Task: estimate the r2SCAN+rVV10 result for HfFeAs2 (space group Pnma) (without spin polarization).
Answer: volume 16 Å³/atom